First-principles data

rev-vdW-DF2 predicts that Ru2B3 (P63/mmc) has a highest phonon frequency, without LO-TO splitting of 742 cm-1, a zero-point energy of 0.083 eV/atom and a vibrational entropy at 298 K per mole of formula units of 68.5 J/(mol K).
DD-PBE0 on HSE06 geometries gives Al on Si's site next to Pt on Si's site in diamond cubic Si (Fd-3m) (charge 0, spin 1/2, about C1 symmetry, nucleus: Al with 3 Si at 2.43 to 2.45 Å and 1 Pt at 2.44 Å, part of the defect, 3.86 Å from the atom with the most spin) (remark: the isotropic part lacks core polarization) an isotropic ²⁷Al hyperfine coupling a of -11.8 MHz and an axial ²⁷Al hyperfine coupling b (A∥ = a + 2b) of -0.89 MHz.
DD-PBE0 on r2SCAN+rVV10 geometries gives TiO2 crystallized in the anatase phase (biaxially strained (101) film, ε = +2%, space group C2/m) (remark: not checked against measurements) a calculated band gap of 3.52 eV.
r²SCAN gives Ge on In's site in ZnInGaO4 (R3m) a distance from the Ge atom to its nearest neighbour, O (charge +1) of 1.95 Å and a displacement of the Ge atom from the lattice site (charge +1) of 0.01 Å.
a mean-field microkinetic model on r2SCAN+rVV10//rev-vdW-DF2 (worse than guessing on published processes) predicts that thermal ALD of Co on Co(0001) from Co(CO)3(NO), then HCOOH (doses: 10 Pa for 2 s then 100 Pa for 10 s, with 5 s purges) (remark: this model missed its lab check; the model has no sink for the precursor's carbon, so any that stays limits growth; no sign that the precursor is stable; near this end, the cycles swing, perhaps falsely, and their mean is taken) has a highest temperature of the ALD window (scanned from 50 to 400 °C) of 175 °C.
HSE06 on r2SCAN+rVV10 geometries gives a rutile TiO2 supercell (8 formula units) with 1 Ge substituting for Ti (biaxially strained (110) film, ε = 0%, space group C2/m) (remark: not checked against measurements; for one orientation of the dopants) a calculated band gap of 3.46 eV.
HSE06 gives a near-interface O vacancy with Cl incorporated in an amorphous Al2O3/bixbyite In2O3(001) stack (in bixbyite In2O3, 2.4 Å from interface 1) (remark: one site in one model; shallow levels aren't counted) a stable charge across the gap of bixbyite In2O3 of 1 e.
optB88-vdW//rev-vdW-DF2 predicts that the loss of one H atom from adsorbed CH2CH2CH2C to the Ru(0001) surface, leaving CHCH2CH2C* and H* (remark: not checked against measurements) has a reaction energy (each species adsorbed separately) of -0.12 eV.
r2SCAN+rVV10 predicts that Pca2₁ HfO2 with Gd on 6.25% and Nb on 6.25% of the cation sites (zero stress, one Hf28Gd2Nb2O64 SQS supercell, coherent switching path through the t-phase) (remark: this method missed its lab check; probably an upper bound; real films switch at far lower fields) has an intrinsic coercive field from the path's steepest slope (forward) of 14.3 MV/cm and an intrinsic coercive field from the path's steepest slope (backward) of 15.6 MV/cm.
a mean-field microkinetic model on optB88-vdW//rev-vdW-DF2 (worse than guessing on published processes) predicts that the Mo((CH3)3CN)2(N(CH3)2)2/N2H4 thermal ALD process for Mo on Mo(321) (doses: 10 Pa for 2 s then 100 Pa for 10 s, with 5 s purges) (remark: this model missed its lab check; every site acts as a step edge in the model; the model has no sink for the precursor's carbon, so any that stays limits growth; saturation is unsure, as dense layers rebuild the surface; no growth of Mo, with solid C favoured; that may be false, as this functional puts deposition too far uphill) has a net Mo growth per cycle (100 °C) of 0.00 atoms/nm² and a net Mo growth per cycle (200 °C) of 0.00 atoms/nm².
harmonic transition-state theory on optB88-vdW//rev-vdW-DF2 gives the dissociation of adsorbed CH3OH into adsorbed CH2OH and H on CO-precovered Rh(111) (9.9 CO per nm²) (simulation cell of 1.01 nm² in the surface plane) (remark: the same calculation in rev-vdW-DF2 missed its lab check on clean surfaces' barriers; the barrier may be too high, as the path starts above the reactants' lowest state; any barrier to entering the layer is left out) a log10 of the reaction probability per collision from the gas (300 °C, if the layer doesn't block it) of -5.0.
HSE06 predicts that Ni_i (within the layer) in free-standing single-layer InSe (remark: such sites, shapes and spins missed their lab check) has a net spin moment (charge +1) of 1 μB, a distance from the Ni atom to its nearest neighbour, Se (charge +1) of 2.50 Å, a Bader charge of the Ni atom (charge +1) of 0.11 e, a net spin moment (charge 0) of 0.0 μB, a distance from the Ni atom to its nearest neighbour, In (charge 0) of 2.55 Å and a Bader charge of the Ni atom (charge 0) of -0.38 e.